First-principles data

When the surface reaction AlH(CH<sub>3</sub>)<sub>2</sub>(a) → AlH(CH<sub>3</sub>)(a) + CH<sub>3</sub>(a) on Al-terminated Al<sub>3</sub>Ti(110) with I preadsorbed at 6.4 atoms nm⁻² (cell cross-section 1.4 nm^2) is calculated with harmonic transition-state theory on RPBE//rev-vdW-DF2 (remark: the surface itself rearranges; the layer rearranges into a lower form than its reference; an adsorbed state may be short-lived; the layer has a lower arrangement that the search missed; counts from the reactant's rearranged layer), the log10 k<sub>f</sub>(200 °C) in s⁻¹ is 4.0, the log10 k<sub>f</sub>(300 °C) in s⁻¹ is 5.4 and the log10 k<sub>f</sub>(400 °C) in s⁻¹ is 6.4.